Computed values

When Sn2GeSeTe2 (P3m1) is calculated with PBEsol, the unit cell dimension a is 4.256 angstrom and the unit-cell edge length c is 10.61 angstrom. When Mn3Sn (P63/mmc) is calculated with PBEsol, the unit cell dimension a is 5.367 angstrom and the unit-cell edge length c is 4.247 angstrom. When ordered SrAl0.5In1.5S4 (Pm) is calculated with PBE+D3(BJ) (remark: doubtful: it includes the strain energy of another functional's geometry), the E_mix (ref. SrIn2S4 and SrAl2S4, both Cccm) is 8.225 meV per atom. We ran LDA on the (11-20) surface of α-Ti (P63/mmc) (5.9 Å film) and found that its theoretical band gap is 0.00 eV. When bulk Ti (P63/mmc) is measured, the band gap is 0 eV (a metal, no gap). When InAlO3 (C2/m) is calculated with LDA, the average nearest-neighbor distance around In (CN = 4) is 2.081 angstrom. When a neutral Au vacancy (next to 12 Au) in AgAu7 (Fm-3m) (32-atom cell, Ag-rich) is calculated with r²SCAN, the ΔEf is 0.49 eV. When the (11-20) facet of ZrNbC2 (R-3m) (8.1 Å thick film) is calculated with PBE, the work function Φ is 3.48 eV. When the (11-20) facet of ordered AlAs0.5P0.5 (P3m1) (5.9 Å thick film) is calculated with HSE06@PBE, the valence band maximum below the vacuum level is 6.00 eV. We ran PBEsol on the (1 1 0) facet of ordered Hf0.5Ti0.5N (P4/mmm) (4.4 Å thick film) and found that its work function Φ is 2.68 eV. We ran MACE-MPA-0 (machine-learned potential) on ZnSiO3 (C2/m) (remark: without LO-TO splitting) and found that its maximum zone-center phonon frequency (no LO-TO splitting) is 868 cm⁻¹. We ran PBEsol on the neutral O vacancy (VO) in CuO (P42/mmc) (periodic cell with 32 atoms) and found that its average outward relaxation of the first-neighbor shell around the defect is -0.156 angstrom and its largest displacement of a host atom is 0.159 angstrom. We ran r²SCAN on ordered AgAl0.25In0.75Te2 (C2) and found that its electron band mass is 0.08 m0.